Computed values

r2SCAN with HSE06 band edges gives the HfZn2/β-Ga2O3(001) metal-semiconductor junction (remark: this method failed its lab check) an electron barrier height of 0.01 eV and a hole barrier height of 4.18 eV.
r2SCAN+rVV10 with HSE06 band edges gives Ag(001) on Si-ended La2SiO5(010) (X1 oxyorthosilicate structure) an electron barrier height of 2.16 eV.